{"formula": "TlMnAuO5 (thallium manganese gold oxide)", "sg": "#55", "xc": "r²SCAN+U", "cell volume per atom [Å^3/atom]": 12.2}